First-principles data

Cu3 O12 Pt4 (Im-3, No. 204) was studied in hybrid DFT (HSE06), where its calculated energy band gap equals 0.00 eV.